Simulation summary

Fe3Co4Ga (No. 166)
functional: r²SCAN
total magnetic moment per atom: 1.88 μB per atom

RbNbO(AsO4)Cl (No. 129)
functional: r²SCAN
volume per atom: 19.3 Å^3/atom

NaLiS (P4/nmm)
functional: HSE
total magnetic moment per atom: 0.00 μB per atom

Ti3Fe9Ge4 (No. 221)
functional: r²SCAN
ΔEf: -0.19 eV atom⁻¹